[rev-vdW-DF2] bare Rh(111), band of the W-Cl stretch of Cl bonded to W (one mode per cell) at the reacting site after the step WCl5 → WCl4* + Cl*, 1.0 nm² cell (remark: not checked against measurements; the product may have lower forms): infrared intensity (per cell, field normal to the surface) = 16 km/mol